{"formula": "SbGaSeTe2", "sg": "R3m", "xc": "LDA", "electronic DOS in a window of about ±0.2 eV centered on the Fermi energy [states/eV per atom]": 0.180}
{"formula": "TaNbO5", "sg": "I4mm, tetragonal", "xc": "PBE", "calculated minimum direct band gap [eV]": 1.383}